Computed values

Formula & Space group & Case & Theory & E_form (EF at midgap) [eV] \\
\hline
Ag7TaS6 & Pc & interstitial S, in the growth that favours it most & r2SCAN with HSE06 band edges & 0.67 \\
BaCu2SnS4 & P3121 & Mg on Cu's site, in the growth that favours it most & r2SCAN with HSE06 band edges & 0.63 \\
CuNdS2 & P2_1/c, No. 14 & substitutional Mg impurity at the Nd site, in the growth that favours it most & r2SCAN with HSE06 band edges & 0.80 \\
ordered In0.5Al0.5N & Pna2_1, No. 33 & native N interstitial, in equilibrium with the phases into which the crystal would decompose & r2SCAN with HSE06 band edges & 3.61 \\